First-principles data

We ran r²SCAN on CdCuDy (space group P-62m) and found that its reflectance (450 nm) is 56 %, its reflectance (550 nm) is 53 %, its reflectance (633 nm) is 47 % and its reflectance (650 nm) is 47 %. When LaNi2Sn (space group Pmma) is calculated with r²SCAN, the elastic constant (C11) is 132 GPa, the elastic constant (C12) is 65.7 GPa, the elastic constant (C13) is 42.9 GPa, the elastic constant (C22) is 150 GPa, the elastic constant (C23) is 48.1 GPa and the elastic constant (C33) is 112 GPa. When Ir<sub>6</sub>ScSi<sub>4</sub> (space group P-6m2) is calculated with r²SCAN, the states at Fermi level with spin-orbit coupling is 0.28 per eV per atom and the cohesive energy with spin-orbit coupling is 6.37 eV/atom. When NbRuRhGe (space group I-4m2) is calculated with r²SCAN, the wavelength (dip in reflectance) is 550 nm and the reflectance (dip in reflectance) is 54 %. When Br<sub>7</sub>SeTa<sub>3</sub> (space group P3m1) is calculated with r2SCAN+rVV10, the mean electron mass is 2.70 electron masses. When AsClTe (space group P3m1) is calculated with r2SCAN+rVV10, the energy of formation is -0.41 eV per atom. When Ba<sub>2</sub>InO<sub>6</sub>Pd (space group Fm-3m) is calculated with r²SCAN, the permittivity at 633 nm (ε1) is 8.6 and the permittivity at 633 nm (ε2) is 3.7. We ran r²SCAN on AgSrY (space group I4mm) and found that its mean Bader basin volume (Sr) is 24.5 Å³, its mean Bader basin volume (Y) is 32.4 Å³ and its mean Bader basin volume (Ag) is 39.1 Å³.